Computed values

| compound | case | functional | remark | result |
|---|---|---|---|---|
| β-trisilicon tetranitride | vacancy on the N sublattice paired with O on the N site, charge -1, spin 1/2, on the N site with 3 Si at a mean 1.73 Å and the N site with 3 Si at a mean 1.74 Å, about Cs symmetry, nucleus: N with 3 Si at 1.68 to 1.73 Å, 3.23 Å from the atom with the most spin, mean of 2 alike | r2SCAN on HSE06 geometries | in a test radical the isotropic part was over 25% off the all-electron value | ¹⁴N isotropic hyperfine coupling constant 1.69 MHz; ¹⁴N anisotropic hyperfine constant b (A∥ = a + 2b) 0.26 MHz |
| gallium(III) nitride | N self-interstitial, charge +2, spin 1/2, about C1 symmetry, nucleus: N with 1 N at 1.18 Å and 2 Ga at 2.05 Å, part of the defect, 1.18 Å from the atom with the most spin | DD-PBE0 on HSE06 geometries | - | ¹⁴N isotropic hyperfine coupling constant -0.58 MHz; ¹⁴N anisotropic hyperfine constant b (A∥ = a + 2b) 16.0 MHz; ¹⁴N quadrupole coupling constant e²qQ/h 4.78 MHz; atomic spin population (Voronoi partitioning) 0.253 electrons |